Calculated properties

monoclinic Al7InSb7As [Cm, No. 8] by PBEsol0 (remark: doubtful: it includes the strain energy of another functional's geometry) → mixing enthalpy with respect to Fmm2 In8Sb7As and Fmm2 Al8Sb7As 1.492 meV/atom
Al2In6Sb7As [Cm] by PBEsol0 (remark: doubtful: it includes the strain energy of another functional's geometry) → mixing enthalpy with respect to Fmm2 In8Sb7As and Fmm2 Al8Sb7As 2.216 meV/atom